Computed values

According to PET-OMat-S (machine-learned potential), CsYZr₂O₆ in P4/mmm, tetragonal has a second-order elastic constant C44 of 45.75 GPa, a ν_H of 0.297, an isotropic aggregate V_P of 6.503 km/s, a polycrystalline shear wave velocity of 3.494 km/s and a Debye temperature from elastic constants of 477.1 K.

At the GFN1-xTB (tight binding) level, GaP in R3̄m, rhombohedral shows a second-order elastic constant C44 of 33.74 GPa, a ν_H of 0.265, a Vickers hardness (empirical model) of 5.019 GPa, an isotropic aggregate V_P of 5.412 km/s, a polycrystalline shear wave velocity of 3.060 km/s and a Debye temperature from elastic constants of 353.5 K. Experiment gives GaP (F-43m) a Poisson's ratio of 0.31 (single crystal), a longitudinal speed of sound of 6.32 km/s (298 K) and a transverse speed of sound of 3.75 km/s. Experiment gives GaP (zincblende, F-43m) a hardness of 940 kgf/mm² and a Debye temperature of 456 K.

According to PET-OMAD-S (machine-learned potential), ZrTi2W3N6 in P3m1 has a second-order elastic constant C44 of 222.3 GPa, a ν_H of 0.239, an isotropic aggregate V_P of 7.122 km/s, a polycrystalline shear wave velocity of 4.171 km/s and a Debye temperature from elastic constants of 636.7 K.

According to revPBE, Cu₂AsF in P4̄m2, tetragonal has a second-order elastic constant C44 of -0.65 GPa.

According to PBE, Si₃As₄ in P4̄3m, cubic has a second-order elastic constant C44 of 45.92 GPa, a ν_H of 0.229, an isotropic aggregate V_P of 5.138 km/s, a polycrystalline shear wave velocity of 3.045 km/s and a Debye temperature from elastic constants of 357.6 K.

At the PET-OMat-S (machine-learned potential) level, VNbC in P3m1 shows a second-order elastic constant C44 of 55.46 GPa, a ν_H of 0.339, an isotropic aggregate V_P of 6.679 km/s, a polycrystalline shear wave velocity of 3.300 km/s and a Debye temperature from elastic constants of 473.5 K.

According to GFN1-xTB (tight binding), ordered PbS₀.₂Te₀.₈ in I4/mmm, tetragonal has a second-order elastic constant C44 of 12.75 GPa.

According to SevenNet-0+D3(BJ) (machine-learned potential), ordered In₀.₂₅Ga₀.₇₅Te₀.₅Se₀.₅ in P3m1, trigonal has a second-order elastic constant C44 of 5.42 GPa.

According to PET-OMAD-S (machine-learned potential), PdIn₂Si₂ in P3̄m1, trigonal has a second-order elastic constant C44 of 11.15 GPa, a ν_H of 0.398, an isotropic aggregate V_P of 3.687 km/s, a polycrystalline shear wave velocity of 1.516 km/s and a Debye temperature from elastic constants of 187.9 K.

According to r2SCAN, PtIn2 in I4/mcm (on the lattice of PtTl2) has a second-order elastic constant C44 of 10.99 GPa, a ν_H of 0.325, an isotropic aggregate V_P of 2.833 km/s, a polycrystalline shear wave velocity of 1.444 km/s and a Debye temperature from elastic constants of 170.4 K.

According to PET-OMat-S (machine-learned potential), RuCu₄ in R3̄m, rhombohedral has a second-order elastic constant C44 of 55.62 GPa, a ν_H of 0.326, an isotropic aggregate V_P of 5.118 km/s, a polycrystalline shear wave velocity of 2.599 km/s and a Debye temperature from elastic constants of 374.9 K.

According to SevenNet-l3i5 (machine-learned potential), ZrMoN2 in P-3m1 has a second-order elastic constant C44 of 111.5 GPa.